HSE06 on r2SCAN geometries run on a-InGaZnO4, O atom (neighbours Ga at 1.85 Å (which has 4 O), In at 2.12 Å (5 O), In at 2.19 Å (4 O); 3.22 Å from the defect) at an O vacancy (charge +1; the missing O was bonded to 1 In and 3 Zn; nearest metals Zn at 1.9 Å, Zn at 2.0 Å, In at 2.2 Å, Zn at 2.4 Å and Ga at 3.4 Å) (remark: a learned potential made the glass; it may ionize in a larger cell; this form is never the stable one in HSE06) finished: s-orbital spin population in the atom's PAW sphere = 0.013 electrons, l = 1 projected spin population in the atom's PAW augmentation sphere = 0.039 electrons